{"formula": "ordered In0.5Ga0.5As", "sg": "No. 5", "case": "P-4m2 atomic arrangement", "xc": "PBE+D3", "remark": "doubtful: it includes the strain energy of another functional's geometry", "total-energy difference E − E(ordered C2) [meV/atom]": 7.772}
{"formula": "SnPtS4", "sg": "P3m1", "xc": "DFT-PBE", "calculated band gap [eV]": 0.71}